Simulation summary

Task: estimate the r²SCAN result for RbHg2O2 (C2/m, No. 12).
Answer: density 6.06 g cm⁻³, energy above the lowest-energy combination of other phases 54 meV/atom and cohesive energy Ec 2.16 eV/atom

Task: estimate the r2SCAN+rVV10 result for Te2S3 (P21, No. 4).
Answer: computed minimum direct band gap 0.54 eV

Task: estimate the r²SCAN result for W4Ge3 (P21/m).
Answer: formation energy per atom 0.14 eV/atom

Q: What does r²SCAN give for MnAl3N4 (Cm, No. 8)?
A: The density is 3.70 g cm⁻³, the cohesive energy Ec is 5.40 eV/atom and the total DOS at the Fermi energy is 0.172 per eV per atom.

Q: What does r2SCAN+rVV10 give for MnVSe3F (R-3m, No. 166) (remark: the magnetic order is undecided)?
A: The maximum local moment m_max is 4.28 μB, the spontaneous magnetization is 0.53 T, the absolute value of the spin polarization at EF is 80 % and the energy advantage of parallel spin alignment over the best alternative arrangement is 0.0 meV per magnetic atom.

Task: estimate the HSE06 result for Al2V2O7 (C2/c).
Answer: mean atomic volume 11.4 Å³ per atom

Task: estimate the r²SCAN result for Li4CoFeS4 (Cm).
Answer: maximum local moment m_max 3.26 μB, spontaneous magnetization 0.00 T and energy advantage of parallel spin alignment over the best alternative arrangement -89 meV per magnetic atom

Task: estimate the r²SCAN result for Ac4Fe4NiGe7 (Cm, No. 8).
Answer: modulus of elasticity in shear 48 GPa and Young's modulus (Y) 119 GPa

Task: estimate the r²SCAN result for NiRh3Al4 (I4/mmm, No. 139).
Answer: formation energy per atom -1.01 eV/atom

Task: estimate the r²SCAN result for La4O5 (P-3m1, No. 164).
Answer: mean atomic volume 18.3 Å³ per atom

Q: What does r²SCAN give for Ba3Sr4La3Gd3NiTe12 (P1, No. 1) (remark: the magnetic order is undecided)?
A: The magnetic moment per atom is 0.86 μB per atom.

Task: estimate the r2SCAN+U result for MnTeO4 (I41md, No. 109).
Answer: formation energy per atom -1.47 eV/atom

Task: estimate the r²SCAN result for the (001) facet of Cd7CoCr22S40 (Cm, No. 8).
Answer: E_surf 1.02 J m⁻²

Task: estimate the a learned potential, Reuss's bound at 300 K, on a structure that the potential relaxed and DFT didn't result for chalcopyrite ZnSiN2.
Answer: MLFF Reuss bound on the bulk modulus at room temperature 211.9 GPa

Q: What does r2SCAN+rVV10 give for In2SiS5 (C2/m, No. 12) (without spin polarization)?
A: The formation energy per atom is -0.69 eV/atom.

Q: What does r²SCAN give for Y3Sc5Ni8 (Pm-3m)?
A: The bulk modulus B is 104 GPa.

Task: estimate the the RPA on formation and cohesion (on r2SCAN's orbitals) result for Ti2CS (P63/mmc, No. 194).
Answer: cohesive energy E_coh from ACFDT-RPA 6.13 eV/atom

Task: estimate the r²SCAN result for Hf3MoN6 (Ibca).
Answer: formation energy per atom -1.38 eV/atom

Q: What does r²SCAN give for Sr2AsN3 (Cmc21) (no spin)?
A: The density is 4.68 g cm⁻³ and the cohesive energy Ec is 4.10 eV/atom.

Task: estimate the r²SCAN result for the (21-30) facet of HfNbMn3Al (P63mc, No. 186).
Answer: WF 3.86 eV

Q: What does r²SCAN give for V9Cr3Ni4 (P-42m)?
A: The mean atomic volume is 12.4 Å³ per atom.

Task: estimate the r2SCAN+rVV10 result for CaYPTe (R3m, No. 160).
Answer: bulk modulus B 61 GPa

Q: What does r2SCAN+rVV10 give for the (100) facet of Fe2Ge (Pbcm, No. 57)?
A: The WF is 4.58 eV.

Q: What does r2SCAN+U give for Cu2Co3O5 (Pc, No. 7)?
A: The density is 6.23 g cm⁻³ and the energy above the lowest-energy combination of other phases is 47 meV/atom.

Task: estimate the r²SCAN result for ordered Ba1.5Sr0.5MgIrO6 (Pn-3m, No. 224).
Answer: bulk modulus B 136 GPa

Q: What does r²SCAN give for LiMnPt (P4/mmm, No. 123)?
A: The formation energy per atom is -0.47 eV/atom.

Q: What does r2SCAN+rVV10 give for Rh2Pd3Bi4 (P21/m, No. 11)?
A: The mean atomic volume is 20.3 Å³ per atom.

Q: What does r2SCAN+rVV10 give for TiTe (Pnma, No. 62)?
A: The density is 6.64 g cm⁻³, the energy above the lowest-energy combination of other phases is 30 meV/atom, the cohesive energy Ec is 4.51 eV/atom and the total DOS at the Fermi energy is 0.53 per eV per atom.

Task: estimate the r²SCAN result for RbSc3In3(NO2)F20 (Pm, No. 6).
Answer: bulk modulus B 45 GPa

Q: What does r2SCAN+rVV10 give for Ni2ZnAs2 (R-3m, No. 166)?
A: The formation energy per atom is -0.23 eV/atom.

Q: What does r2SCAN+U give for the (100) surface of TaMoO4 (I41md)?
A: The ionization energy is 5.85 eV.

Task: estimate the r²SCAN result for Zr7CN8 (C2/m, No. 12).
Answer: mean atomic volume 13.6 Å³ per atom